Relaxed structures from a DFT study of the gas-phase abstraction Nb(CH3O)5 + CH3 → Nb(CH3O)4(HCHO) + CH4

They can include metastable forms and fragments. Learned potentials proposed many of the starting structures.

The reactants' complex (6 C, 18 H, 1 Nb and 5 O atoms, doublet), relaxed in ωB97X-D3(BJ):
30
pbc="F F F"
Nb 0.199 0.628 0.553
C -2.799 1.346 0.122
H -2.615 1.607 -0.936
H -3.356 0.393 0.16
H -3.419 2.133 0.583
O -1.58 1.239 0.802
C 0.778 1.023 -2.426
H 1.832 0.83 -2.16
H 0.724 1.954 -3.014
H 0.416 0.191 -3.055
O -0.026 1.147 -1.278
C 2.374 2.037 2.173
H 3.072 1.351 1.663
H 2.419 1.857 3.26
H 2.678 3.078 1.975
O 1.056 1.834 1.712
C 2.278 -1.515 -0.334
H 2.131 -1.667 -1.419
H 3.354 -1.62 -0.112
H 1.722 -2.298 0.212
O 1.826 -0.25 0.06
C -1.513 -1.573 1.792
H -1.296 -2.298 2.595
H -2.083 -2.09 0.999
H -2.137 -0.762 2.204
O -0.3 -1.076 1.275
C -1.435 -1.876 -1.853
H -1.971 -2.592 -2.479
H -0.672 -2.223 -1.153
H -1.656 -0.809 -1.921
